{"formula": "manganese cobalt germanide (Mn3Co4Ge)", "sg": "I4/mmm, no. 139", "xc": "r2SCAN meta-GGA", "net magnetic moment μ [μB per atom]": 1.63}
{"formula": "Mn2GaC MAX phase", "sg": "P63/mmc, no. 194", "xc": "DFT-LDA", "net magnetic moment μ [μB per atom]": 0.67}
{"formula": "Co7Ag intermetallic", "sg": "Fm-3m, no. 225", "xc": "LDA (VWN)", "net magnetic moment μ [μB per atom]": 1.42}
{"formula": "NbIrTiAl", "sg": "F-43m", "xc": "optB88-vdW", "remark": "not the ground state", "net magnetic moment μ [μB per atom]": 0.56}
{"formula": "Ti2CuIn intermetallic", "sg": "P4/mmm, no. 123", "xc": "HSE06 hybrid DFT", "net magnetic moment μ [μB per atom]": 0.52}
{"formula": "molybdenum tin oxide (MoSnO2)", "sg": "C2/m, no. 12", "xc": "DFT-LDA", "net magnetic moment μ [μB per atom]": 0.00}
{"formula": "WCo2 intermetallic", "sg": "Immm, no. 71", "xc": "WC", "net magnetic moment μ [μB per atom]": 0.26}
{"formula": "chromium platinum sulfide (CrPtS2)", "sg": "R-3m, no. 166", "xc": "HSE06 hybrid DFT", "remark": "doubtful: it relaxed to a cell whose proportions differ from the given one's by over 8%", "net magnetic moment μ [μB per atom]": 0.72}
{"formula": "barium lanthanum ruthenium oxide (Ba2LaRuO6)", "sg": "R-3, no. 148", "xc": "rev-vdW-DF2+SOC", "remark": "not the ground state", "net magnetic moment μ [μB per atom]": 0.30}
{"formula": "NaRuF6", "sg": "R-3", "case": "+1% biaxial strain in the (0001) plane, other dimensions held", "xc": "GGA-PBEsol", "remark": "doubtful: it relaxed to a cell whose proportions differ from the given one's by over 8%", "net magnetic moment μ [μB per atom]": 0.38}
{"formula": "ScZrNi2", "sg": "Fm-3m", "case": "on the lattice of ScZrRu2", "xc": "GGA-PBEsol", "net magnetic moment μ [μB per atom]": 0.00}
{"formula": "tetrataenite (NiFe)", "case": "uniaxial strain ε = -1.5% along [100]", "experiment": "unstrained Fe0.5Ni0.5 (alloy, Fm-3m): saturation moment per atom = 1.56 μB (single crystal, 300 K, disordered, volume magnetization)", "xc": "GGA-PBEsol", "net magnetic moment μ [μB per atom]": 1.57}